A two-dimensional structure of ordered GaSb₀.₅As₀.₅ [P4mm, no. 99] (3 ML) was studied in PBE+D3(BJ), where its cleavage energy equals 0.76 J/m2.

Within PBE+D3(BJ), a two-dimensional structure of WSSe [P3̄m1, no. 164] (3 ML) is found to have a cleavage energy of 0.60 J/m2.

A two-dimensional structure of PdTaNbS₆ [Cm, no. 8] (2 ML) was studied in PBE+D3(BJ), where its cleavage energy equals 0.54 J/m2.

Within PBE+D3(BJ), a two-dimensional structure of Hf₂ZrSe₆ [P3̄1m, no. 162] (1 layer thick) is found to have a cleavage energy of 0.44 J/m2.

Within PBE+D3(BJ), a two-dimensional structure of 1T-vanadium(IV) telluride (2 ML) is found to have a cleavage energy of 0.65 J/m2.

Within LDA, a sheet of MoSeTe [P63mc] (1 layer) is found to have a cleavage energy of 0.26 J/m2.

Within PBE+D3(BJ), a two-dimensional structure of NbSSe [P3̄m1, no. 164] (2 ML) is found to have a cleavage energy of 0.55 J/m2.

A sheet of Cu2SO4 [Fddd] (1 layer) was studied in vdW-DF2, where its cleavage energy equals 0.65 J/m2.